Computed values

Q: What does PBE0-D3(BJ)//ωB97X-D3(BJ) give for ion-pair production in the gas phase (e + NbO2(OH) → NbO(OH)⁺ + O⁻ + e) (remark: not checked against measurements)?
A: The 0 K thermochemical threshold energy is 12.56 eV.

Q: What does PBE0-D3(BJ)//ωB97X-D3(BJ) give for H atom elimination from GaH2(OH) upon gas-phase electron capture to leave the GaH(OH)⁻ anion (remark: not checked against measurements)?
A: The 0 K thermochemical threshold energy is 1.87 eV.

Q: What does ωB97M-V//ωB97X-D3(BJ) give for the gas-phase dissociative electron attachment e⁻ + BH3(PH3) → BH2(PH3)⁻ (rearranged) + H (remark: not checked against measurements)?
A: The 0 K thermochemical threshold energy is 0.98 eV.

Task: estimate the B2GP-PLYP-D3(BJ)//ωB97X-D3(BJ) result for the gas-phase dissociative ionization e⁻ + MgCl(OMe) → MgCl + OCH3⁺ (rearranged) + 2 e⁻ (remark: not checked against measurements).
Answer: 0 K thermochemical threshold energy 11.20 eV